First-principles data

Compound; Symmetry; System; Method; Remark; Result
gas-phase dissociative electron attachment e⁻ + SnMe(OH)3 → Sn(OH)3 + CH3⁻; -; -; r2SCAN-D4//ωB97X-D3(BJ); not checked against measurements; thermochemical onset at 0 K 2.73 eV
CuAl2 intermetallic; I4/mcm; self-supporting film (orientation (110), thickness 0.99 nm), 9-layer slab, Al-terminated on both sides, outermost Al–Al interlayer spacing 1.35 Å before relaxation; PBEsol on rescaled r2SCAN geometries; not checked against measurements; "E − E_bulk per atom (0 K, μ of excess atoms set to that of metallic Al) 0.216 eV per atom; nominal-area surface energy γ (0 K, excess atoms at the chemical potential of bulk Al metal) 1.19 J/m^2"
t-ZrO2 (space group P42/nmc) co-doped with 12.5% Gd and 6.25% Ge on cation sites plus 3.12% compensating V_O per O site; -; σ = 0, single SQS configuration, Zr26Gd4Ge2O62; r2SCAN+rVV10; the tetragonal cell is distorted, and is tetragonal only on average; "density 6.311 g cm⁻³; effective infrared-active mode frequency 256 cm⁻¹"
HfZrO4; Pc; Al on Hf's site next to a vacancy of O, polar orthorhombic phase, Hf and Zr in alternate (001) planes, charge +2, spin 1/2, on the O site with 2 Hf and 2 Zr at a mean 2.19 Å, about C1 symmetry, nucleus: Zr with 6 O at 2.01 to 2.23 Å, 3.22 Å from the atom with the most spin; PBEsol on HSE06 geometries; "the isotropic part is numerically unsure by about 3 MHz; the isotropic part lacks core polarization"; ⁹¹Zr isotropic hyperfine coupling constant 2.71 MHz